First-principles data

crystal, space group, system, theory, remark, result
SnGeSi6, "P-42m, no. 111", "+2.4% biaxial strain in the (001) plane, other dimensions held", TASK, -, calculated minimum vertical band gap 0.671 eV
Sr2SeTe, R3m, -, HSE06, -, calculated energy band gap 2.60 eV
SnHgS2, "P3m1, no. 156", -, GGA-PBEsol, doubtful: it relaxed to a cell whose proportions differ from the given one's by over 8%, stiffness matrix element C44 -2.94 GPa
CsHS, P21/m, +1% biaxial strain in the (010) plane, GGA-PBEsol, -, atomic volume 29.8 Å³/atom
Sn4Se3S, "Cm, no. 8", -, PET-MAD-S 1.6 (machine-learned potential), doubtful: it includes the strain energy of another functional's geometry, formation energy from the elements -0.45 eV per atom
alpha-lithia, -, -, HSE06, -, calculated minimum vertical band gap 7.114 eV
Zr3Ga, "Pm-3m, no. 221", -, PET-MAD-S 1.6 (machine-learned potential), -, atomic volume 20.5 Å³/atom
SrSiSn3, Fmm2, on the lattice of SrAlSn3, rev-vdW-DF2, doubtful: this method may have relaxed the cell to another structure than the given one, density of electronic states g(E) within roughly 0.2 eV on either side of the Fermi level 0.414 states/eV per atom
germanium diphosphide, "Pa-3, no. 205", -, HSE12s, -, calculated energy band gap 0.00 eV
SrYPt2, "Amm2, no. 38", -, r2SCAN+rVV10, -, density of electronic states g(E) within roughly 0.2 eV on either side of the Fermi level 0.434 states/eV per atom; average Fermi velocity 5.165 10⁵ m/s
Cd3Mg2Te5, "I-4m2, no. 119", -, PET-OMAD-S (machine-learned potential), -, direction-averaged lattice contribution to the thermal conductivity at room temperature 4.143 W/mK; lattice thermal conductivity κ_⊥ (normal to c) at room temperature 4.636 W/mK; mean κ_lat of the monoisotopic crystal at room temperature 4.206 W/mK
CPb3, "P3m1, no. 156", -, WC, -, atomic volume 26.8 Å³/atom
In3AlS6, "Cm, no. 8", -, HSE06+D3(BJ), -, formation energy from the elements -0.88 eV per atom
Pb8S3SeTe4, "R-3m, no. 166", -, PET-OMat-S (machine-learned potential), without LO-TO splitting, ω_max(Γ) 148 cm⁻¹
MgBi2O6, "C2/m, no. 12", -, r2SCAN+D3(BJ), -, atomic volume 13.5 Å³/atom
lanthanum yttriate, "C2/m, no. 12", -, r2SCAN+rVV10, doubtful: the cell and its end members may not have kept one structure, alloy formation enthalpy from the C2/m parent compounds Y2O3 and La2O3 29.20 meV per atom